WC/InAs (100)
functional: r2SCAN with HSE06 band edges
remark: this method failed a lab check: a barrier's change between two contacts on one III–V crystal; this method failed a lab check: a barrier's change between two nitrides or other such compounds on Si or Ge
barrier height Φ_Bn: -0.461 eV
barrier height Φ_Bp: 0.710 eV

cubic PbS (100) covered by cubic NaF (100)
functional: r2SCAN+rVV10 with HSE06 band edges
VBM of NaF relative to PbS: -4.37 eV
CBM of NaF relative to PbS: 4.02 eV

cubic KMgF3 (100) grown on cubic C (100), lattice match 2
functional: r2SCAN+rVV10
shortest film–substrate distance: 1.39 Å
interfacial dipole: -0.827 eV

I-42d ZnSnP2(110) on F-43m LiZnP(110)
functional: r2SCAN+rVV10
separation work: 1.62 J m⁻²
shortest film–substrate distance: 2.38 Å
interfacial dipole: 0.874 eV

cubic GaP (110) grown on cubic GaAs (100), lattice match 2
functional: r2SCAN+rVV10
shortest film–substrate distance: 2.30 Å

hexagonal Hf (0001) grown on hexagonal GaN (0001)B, lattice match 3
functional: r2SCAN+rVV10
shortest film–substrate distance: 2.37 Å
interfacial dipole: -0.106 eV

ScSi on GaAs(001)
functional: r²SCAN
interfacial energy per unit area (γ_int): 0.159 J m⁻²

C2/c BiVO4(11-1) on I41/a AgTcO4(101), fit 2
functional: r2SCAN+rVV10
separation work: 0.984 J m⁻²
shortest film–substrate distance: 2.44 Å
interfacial dipole: -0.364 eV

rock-salt MgO (100) grown on cubic CrN (100)
functional: r2SCAN+rVV10
separation work: 2.93 J m⁻²
shortest film–substrate distance: 2.12 Å
interfacial dipole: -1.84 eV

Co (0001)/LiNbO3 (11−20) interface
functional: r2SCAN+rVV10
interlayer distance at the interface: 1.47 Å

CuZn (110)/AlF3 (01−12) interface
functional: r2SCAN+rVV10
remark: this method failed a lab check: a work of adhesion's change between two substrates
ideal work of separation (W_sep): 0.340 J m⁻²
metal–substrate work of adhesion W_a (not exceeding 2σ_metal): 0.343 J m⁻²
wetting angle: 142 degrees

body-centered tetragonal In (001) grown on trirutile MgSb2O6 (100)
functional: r2SCAN+rVV10
remark: this method failed a lab check: work of separation
separation work: 1.19 J m⁻²

tetragonal SnO2 (100) covered by tetragonal MgF2 (110)
functional: r2SCAN+rVV10 with HSE06 band edges
VBM of MgF2 relative to SnO2: -1.87 eV
CBM of MgF2 relative to SnO2: 4.90 eV

CdTe/Cd0.875Mg0.125Se0.1875Te0.8125, pseudomorphic on CdTe(001)
functional: HSE06 with spin–orbit coupling
CBM of Cd0.875Mg0.125Se0.1875Te0.8125 relative to CdTe: -0.0778 eV
VBM of CdTe relative to Cd0.875Mg0.125Se0.1875Te0.8125: 0.116 eV
calculated E_g(CdTe): 1.27 eV
calculated E_g(Cd0.875Mg0.125Se0.1875Te0.8125): 1.31 eV

perovskite strontium tantalum oxynitride
functional: r²SCAN
ε_misfit on Si(001) (best match with symmetry retained): 3.1 %
area of the smallest cell lattice-matched to silicon (001) to within 2%: 222 Å²
misfit strain ε on Si(001) (optimal simple match with symmetry preserved): 3.1 %
strain ε at the optimal simple lattice match with Si(001): 3.1 %

fcc Pt (100) deposited on cubic SrO (100)
functional: r2SCAN+rVV10 with HSE06 band edges
remark: this method failed a lab check: a barrier's change between two metals on one substrate
barrier height Φ_Bn: 2.73 eV
barrier height Φ_Bp: 2.05 eV

cubic Sc6Mg2O (Fm-3m, no. 225), partner: GaN(10-10)
functional: r2SCAN with HSE06's edges
electron Schottky barrier at the interface with GaN(10−10) from r2SCAN using HSE06 band edges: 1.28 eV
Schottky barrier height for holes φ_Bp at the GaN(10−10) contact, calculated with r2SCAN and HSE06 band-edge positions: 1.92 eV

W (110)/CaF2 (110) interface
functional: r2SCAN+rVV10 with HSE06 band edges
barrier height Φ_Bn: 3.44 eV

hcp Lu (0001) deposited on 4H SiC (0001)A
functional: r2SCAN+rVV10 with HSE06 band edges
remark: this method failed a lab check: a barrier's change between two metals on one substrate
barrier height Φ_Bn: 1.62 eV
barrier height Φ_Bp: 1.52 eV

γ′-Cu3Al (021) deposited on trigonal MgI2 (0001)
functional: r2SCAN+rVV10 with HSE06 band edges
remark: this method failed a lab check: a barrier's change between two metals on one substrate
barrier height Φ_Bn: 1.67 eV
barrier height Φ_Bp: 2.47 eV

orthorhombic Si2N2O (010) covered by fluorite CaF2 (111)
functional: r2SCAN+rVV10 with HSE06 band edges
VBM of CaF2 relative to Si2N2O: -3.87 eV
CBM of CaF2 relative to Si2N2O: -1.03 eV

cubic TiN (100) grown on rhombohedral Cs2O (0001)
functional: r2SCAN+rVV10
shortest film–substrate distance: 3.46 Å
interfacial dipole: 1.17 eV

Au (111)/1L-ZrS3
functional: r2SCAN+rVV10
W_ad (unrelaxed): 0.584 J m⁻²
equilibrium interlayer distance d_eq: 2.84 Å
contact work function: 5.21 eV
change in vacuum level upon adsorption of the 2D material: -0.418 eV

hexagonal NaBeAs (P6_3/mmc, no. 194)
functional: r²SCAN
calculated electronic band gap: 1.66 eV

defect chalcopyrite ZnAl2Se4 (001) covered by cubic ZnS (110), lattice match 4
functional: r2SCAN+rVV10 with HSE06 band edges
VBM of ZnS relative to ZnAl2Se4: -0.663 eV
CBM of ZnS relative to ZnAl2Se4: -0.488 eV

hexagonal Y3P (P6_3/mmc, no. 194)
functional: PBEsol
remark: the magnetic order is undecided
total magnetic moment per atom: 0.24 μB per atom

HoCoNi2Be2 (Cmmm), (201) surface
functional: r²SCAN
workfunction: 3.97 eV

Au (001)/Ti-terminated Ti3SiC2 (0001) interface
functional: r2SCAN+rVV10
ideal work of separation (W_sep): 4.25 J m⁻²
metal–substrate work of adhesion W_a (not exceeding 2σ_metal): 2.79 J m⁻²
wetting angle: 0 degrees
interlayer distance at the interface: 2.09 Å

In4BrF3 (P1)
functional: r2SCAN+rVV10
calculated direct band gap: 1.11 eV

MoO3 on HfNCl
functional: r2SCAN+rVV10 with HSE06 band edges
remark: unreliable, as it has next to no gap; this method failed a lab check: barrier for holes
VBM of HfNCl relative to MoO3: 2.14 eV

tetragonal tungsten(VI) oxide (P4/nmm, no. 129)
functional: r²SCAN
bulk elastic modulus: 165 GPa
expt.: WO3 (P21/c): bulk modulus 27 GPa

ScTaNi2Al2 (Cmc21)
functional: r²SCAN
bulk elastic modulus: 154 GPa